Simulation summary

Within r2SCAN+rVV10//rev-vdW-DF2, the reaction H2O* + Cl* → HCl* + OH* on Ni/Si-terminated NiSi(010) (axes b < a < c) (remark: the same calculation in rev-vdW-DF2 missed its lab check; the top lies below the separated reactants or products) is found to have a reaction barrier referenced to the separately adsorbed reactants of 0.49 eV.
Ni(TMEDA)Cl2* + AlI2* → Ni(TMEDA)Cl* + AlClI2* on Al-terminated NiAl(100) (tmeda: tetramethylethylenediamine) was studied in optB88-vdW//rev-vdW-DF2 (remark: the same calculation in rev-vdW-DF2 missed its lab check; an adsorbate has partly split; the barrier may be far too high, as the path may not begin at the reactant's lowest pose; only an estimate, as no saddle converged; further bonds break past the saddle), where its reaction barrier referenced to the separately adsorbed reactants equals 1.14 eV.
the surface step HCOOH* + Br* → HCOO* + HBr* on the (111) face of molybdenum was studied in RPBE//rev-vdW-DF2 (remark: the path's real top is probably higher; only an estimate, as no saddle converged), where its reaction barrier referenced to the separately adsorbed reactants equals 1.47 eV.
Within RPBE//rev-vdW-DF2, the reaction CCCHCHO* + O* → CCCHCO* + OH* on Ir(100) is found to have a reaction barrier referenced to the separately adsorbed reactants of 1.41 eV.
Within optB88-vdW//rev-vdW-DF2, the reaction Rh(EtCp)(CO)2* + O* → Rh(CO)2* + cyclo[C(CH2CH3)(O)CHCHCHCH]* on Rh(111) precovered with 7.6 O per nm² (1.57 nm² cell) (remark: the same calculation in rev-vdW-DF2 missed its lab check on clean surfaces' barriers; the layer rearranges into a higher form than its reference, and a lower one may exist; the layer has a lower arrangement that the search missed; the barrier may be too high, as the path starts above the reactants' lowest state; the search may have missed a lower arrangement of the layer; the path may rise further; the barrier may be too low, as DFT didn't follow the whole path; a lower path may have been missed; only an estimate, as no saddle converged) is found to have a reaction barrier referenced to the separately adsorbed reactants of 2.96 eV.
the reaction of adsorbed HfBr4 with adsorbed SiI3 to adsorbed HfBr3 and adsorbed SiBrI3 on Si-terminated HfSi(210) (axes b < c < a) was studied in r2SCAN+rVV10//rev-vdW-DF2 (remark: the same calculation in rev-vdW-DF2 missed its lab check; an adsorbate has partly split; close to its periodic image, so may depend on the cell's size; only an estimate, as no saddle converged; a reactant or product has no intact minimum), where its reaction barrier referenced to the separately adsorbed reactants equals 0.58 eV.
the reaction Ru(Cp)* + H* → Ru* + CpH* on Al/Ru-terminated RuAl(110) was studied in optB88-vdW//rev-vdW-DF2 (remark: the same calculation in rev-vdW-DF2 missed its lab check; only an estimate, as no saddle converged), where its reaction barrier referenced to the separately adsorbed reactants equals 2.43 eV.
the reaction HF* + O* → OH* + F* on Al/Cu-terminated η2-CuAl(001) (axes b < c < a) was studied in r2SCAN+rVV10//rev-vdW-DF2 (remark: the same calculation in rev-vdW-DF2 missed its lab check), where its reaction barrier referenced to the separately adsorbed reactants equals 0.05 eV.
the reaction Cu(P(CH3)3)(acac)* + H* → Cu(P(CH3)3)* + Hacac* on Al/Cu-terminated θ-CuAl2(101) (Hacac: acetylacetone (enol), acac: acetylacetonate) was studied in rev-vdW-DF2 (remark: this method missed its lab check; only an estimate, as no saddle converged), where its reaction barrier referenced to the separately adsorbed reactants equals 0.77 eV.
adsorbed Ti(CH3)Cl3 + adsorbed H → adsorbed TiCl3 + adsorbed CH4 on Al-terminated Al3Ti(110) was studied in optB88-vdW//rev-vdW-DF2 (remark: the same calculation in rev-vdW-DF2 missed its lab check; the barrier may be far too high, as the path may not begin at the reactant's lowest pose), where its reaction barrier referenced to the separately adsorbed reactants equals 0.95 eV.
the reaction HfCp2Cl2* + H* → HfCpCl2* + CpH* on Hf/N-terminated HfN(100) was studied in RPBE//rev-vdW-DF2 (remark: a lower minimum lies just before the saddle; only an estimate, as no saddle converged), where its reaction barrier referenced to the separately adsorbed reactants equals 1.83 eV.
Within optB88-vdW//rev-vdW-DF2, the surface step MoCl4* + SiI3* → MoCl3* + SiClI3* at MoSi2(110) in its tetragonal phase with mixed Mo/Si termination (remark: the same calculation in rev-vdW-DF2 missed its lab check) is found to have a reaction barrier referenced to the separately adsorbed reactants of 1.20 eV.
Within r2SCAN+rVV10//rev-vdW-DF2, the surface reaction Si3H8* + Cl* → SiH3SiH2SiH2* + HCl* on an Co/Si-terminated CoSi(100) slab precovered with 8.5 Cl adatoms per nm² (lateral cell area: 1.17 nm²) (remark: the same calculation in rev-vdW-DF2 missed its lab check on clean surfaces' barriers; the surface itself rearranges; it may split as it lands; the layer rearranges into a higher form than its reference, and a lower one may exist; the barrier may be too high, as the path starts above the reactants' lowest state; the slab's lower magnetic state isn't used) is found to have a reaction barrier referenced to the separately adsorbed reactants of 2.05 eV.
the reaction Ir(C2H4)2(Cp)* + H* → Ir(C2H4)2* + CpH* on Si-terminated IrSi(011) (axes b < a < c) was studied in r2SCAN+rVV10//rev-vdW-DF2 (remark: the same calculation in rev-vdW-DF2 missed its lab check; the path may rise further; the barrier may be far too high, as the path may not begin at the reactant's lowest pose; only an estimate, as no saddle converged), where its reaction barrier referenced to the separately adsorbed reactants equals 1.95 eV.
the reaction Ta((CH3)3CN)(N(CH3)2)N* + H* → Ta((CH3)3CN)N* + HN(CH3)2* on N-terminated ε-TaN(10-11) was studied in RPBE//rev-vdW-DF2 (remark: the saddle is only one stage's, and another may be higher; DFT didn't follow the whole path), where its reaction barrier referenced to the separately adsorbed reactants equals 1.87 eV.
Within optB88-vdW//rev-vdW-DF2, the reaction Ru(EtCp)2* + O* → Ru(EtCp)* + cyclo[C(CH2CH3)(O)CHCHCHCH]* on Ru(10-15) precovered with 5.9 O per nm² (lateral cell area: 1.69 nm²) (remark: the same calculation in rev-vdW-DF2 missed its lab check on clean surfaces' barriers; the layer rearranges into a higher form than its reference, and a lower one may exist; an adsorbate's ring lies on the surface, and has nearly left its metal; an adsorbed state may be short-lived; the search may have missed a lower arrangement of the layer; only an estimate, as no saddle converged) is found to have a reaction barrier referenced to the separately adsorbed reactants of 2.08 eV.